Calculated properties

1. F + Y system (two neutral atoms in free space), lowest-lying state found, classical elastic scattering, repulsive part of the interaction, vs. relative kinetic energy: scalar-relativistic ωB97M-V (remark: not checked against measurements) momentum-transfer cross section at 100 eV 2.74 Å², momentum-transfer cross section at 300 eV 1.67 Å², momentum-transfer cross section at 1000 eV 0.835 Å², momentum-transfer cross section at 3000 eV 0.375 Å²
2. Al + Sr system (two neutral atoms in free space), lowest-lying state found, classical elastic scattering, repulsive part of the interaction, vs. relative kinetic energy: scalar-relativistic ωB97M-V (remark: not checked against measurements) momentum-transfer cross section at 100 eV 3.97 Å², momentum-transfer cross section at 300 eV 2.16 Å², momentum-transfer cross section at 1000 eV 1.03 Å², momentum-transfer cross section at 3000 eV 0.474 Å²
3. Co + Cs system (two neutral atoms in free space), lowest-lying state found, classical elastic scattering, repulsive part of the interaction, vs. relative kinetic energy: scalar-relativistic LDA (remark: not checked against measurements) momentum-transfer cross section at 100 eV 4.17 Å², momentum-transfer cross section at 300 eV 2.72 Å², momentum-transfer cross section at 1000 eV 1.53 Å², momentum-transfer cross section at 3000 eV 0.812 Å²
4. an isolated pair of neutral Sn and Sb atoms, lowest electronic state found, classical scattering by the repulsive part of the potential, by centre-of-mass energy: scalar-relativistic r²SCAN (remark: not checked against measurements) momentum-transfer cross section at 100 eV 5.54 Å², momentum-transfer cross section at 300 eV 3.63 Å², momentum-transfer cross section at 1000 eV 2.08 Å², momentum-transfer cross section at 3000 eV 1.12 Å²